When the reaction Cl* + H* → HCl(g) (recombinative desorption) at neighbouring atoms of two dimers in one row (Si-Cl and Si-H) on otherwise clean Si(001)-2×1, with one P atom as the first atom's partner in its dimer (2.36 nm² cell) is calculated with RPBE//r2SCAN+rVV10 (remark: not checked against measurements), the reaction energy to the separated products is 2.43 eV.

When the reaction [C4H9S]* + HfCp(NMe2)3 → NMe2* + [C4H9S]Hf(C5H5)(NMe2)2 (HfCp(NMe2)3 = (cyclopentadienyl)tris(dimethylamido)hafnium) at a full inhibitor layer of butanethiol (bound by BuSH + OH* → C4H9S* + H2O; 3.3 per nm²), less one molecule per cell, on amorphous HfO2 with 6.7 OH per nm² (1.19 nm² cell) is calculated with optB88-vdW//r2SCAN+rVV10 (remark: not checked against measurements; in the adsorbed product the ligand only bridges to the surface; one patch of a glass that a learned potential made), the adsorbed-product state energy with respect to the isolated reactants is -0.51 eV.

We ran optB88-vdW//r2SCAN+rVV10 on the reaction MoO2Cl2 → MoO2Cl* + Cl* on clean Cu(111) (0.88 nm² cell) (remark: not checked against measurements) and found that its reaction energy with the products still adsorbed and the surface annealed, referenced to the separated reactants is -1.27 eV.

We ran RPBE//rev-vdW-DF2 on the reaction CH2CHCHC* → CHCHCHC* + H* on Si-terminated ZrSi2(021) (axes c < a < b) (remark: not checked against measurements) and found that its ΔrE for separately adsorbed species is 0.20 eV.

We ran optB88-vdW//r2SCAN+rVV10 on the reaction OH* + HexSH → C6H13S* + H2O (HexSH = hexanethiol) on amorphous SiO2 film surface with an areal OH density of 4.1/nm² (1.45 nm² cell) (remark: not checked against measurements; one patch of a glass that a learned potential made; the slab has a lower form) and found that its adsorbed-product state energy with respect to the isolated reactants is -0.28 eV, its reaction energy to the fully separated products, referenced to the separated reactants is 0.10 eV, its reaction energy from the separated reactants to the separated products, with the surface annealed is -0.02 eV and its product desorption energy is 0.39 eV.

We ran rev-vdW-DF2//r2SCAN+rVV10 on the reaction MoCl5 → MoCl4* + Cl* at a full inhibitor layer of butanethiol (bound by BuSH → C4H9S* + ½ H2; 5.6 per nm²) on bare TiN(100) slab (1.78 nm² cell) (remark: not checked against measurements; its electronic state is in doubt; other bonds change too; the inhibitors move aside, over an unknown barrier; the reference layer relaxed to a lower form) and found that its adsorbed-product state energy with respect to the isolated reactants is 0.19 eV.

We ran r2SCAN+rVV10 on the reaction HfCp(NMe2)3 → Hf(NMe2)3* + C5H5* (HfCp(NMe2)3 = (cyclopentadienyl)tris(dimethylamido)hafnium) on clean Co(0001) (0.84 nm² cell) (remark: not checked against measurements) and found that its reaction energy with the products still adsorbed and the surface annealed, referenced to the separated reactants is -2.65 eV.

When the reaction C2H4(g) → C2H4* (addition to dangling bonds; one C atom bonds to each site) at an atom of a step's edge and the lower terrace's nearest (bare Si and bare C) on H-covered 4H-SiC(000-1) with bilayer steps, apart from the reacting sites (2.62 nm² cell) is calculated with r2SCAN+rVV10 (remark: not checked against measurements), the reaction energy relative to the separated reactants is -3.65 eV.

When the reaction HfCl4 → HfCl3* + Cl* on bare a-Al2O3 (1.11 nm² cell) is calculated with r2SCAN+rVV10 (remark: not checked against measurements; one patch of a glass that a learned potential made), the adsorbed-product state energy with respect to the isolated reactants is -3.25 eV.

When SiH3N(CH3)2* decomposition to N(CH3)2* + SiH3* on an Si-terminated MnP-type RhSi(011) slab with axes labelled so that b < a < c is calculated with rev-vdW-DF2 (remark: not checked against measurements), the ΔrE for separately adsorbed species is -0.21 eV.

When the reaction HfCp2Me2 → Hf(C5H5)2Me* + Me* (HfCp2Me2 = bis(cyclopentadienyl)dimethylhafnium) on amorphous TiO2 with 4.1 OH per nm² (1.46 nm² cell) is calculated with optB88-vdW//r2SCAN+rVV10 (remark: not checked against measurements; one patch of a glass that a learned potential made), the adsorbed-product state energy with respect to the isolated reactants is -1.65 eV.

We ran optB88-vdW//rev-vdW-DF2 on the surface reaction CH3CH2O_ads → CH3CHO_ads + H_ads on single-crystal Mo(110) (remark: not checked against measurements) and found that its ΔrE for separately adsorbed species is -0.01 eV.

We ran RPBE//rev-vdW-DF2 on the reaction Rh(cod)(Cp)* → Rh(cyclo[CH2CH2CHCHCH2CHCHCH])(Cp)* + H* on Rh(211) (cod: 1,5-cyclooctadiene) (remark: this method puts whole depositions too far uphill) and found that its ΔrE for separately adsorbed species is -1.42 eV.

When the surface reaction SiFI(a) → SiI(a) + F(a) on the Si termination of hexagonal MoSi2(10-11) is calculated with rev-vdW-DF2 (remark: not checked against measurements; the surface itself rearranges), the ΔrE for separately adsorbed species is -0.08 eV.

We ran rev-vdW-DF2 on the elementary step cyclo[C(C(CH3)2)CHCHC(CH3)CHCH]* + O* -> cyclo[C(C(CH2)(CH3))CHCHC(CH3)CHCH]* + OH* on the Ru(10-11) surface (remark: not checked against measurements) and found that its ΔrE for separately adsorbed species is -0.05 eV.

We ran RPBE//rev-vdW-DF2 on the reaction CH3NCH* → CH3NC* + H* on Sc/Si-terminated ScSi(010) (axes c < a < b) (remark: not checked against measurements) and found that its ΔrE for separately adsorbed species is -0.05 eV.